Q: What does HSE give for CaNiF6 (No. 148)?
A: The compression modulus is 19 GPa.